DFT results

NiCuIn4 (P4/mmm), at 3 GPa / DFT-HSE06 (remark: without LO-TO splitting) / highest optical phonon frequency at Γ 202 cm^-1
Zr$_{2}$TiAu (P4/mmm) / PET-OMat-S (machine-learned potential) (remark: without LO-TO splitting) / highest optical phonon frequency at Γ 243 cm^-1
YRu$_{2}$GeSi (I4mm), +3% biaxial strain in the (001) plane, other dimensions held / DFT-PBEsol (remark: without LO-TO splitting) / highest optical phonon frequency at Γ 367 cm^-1
Ba3Lu2O7 (I4/mmm), +2% biaxial strain in the (110) plane, other dimensions held / DFT-r2SCAN (remark: without LO-TO splitting) / highest optical phonon frequency at Γ 506 cm^-1